Calculated properties

With HSE06, we obtain for delafossite AgAlO2 in R-3m a calculated min. direct gap of 4.14 eV.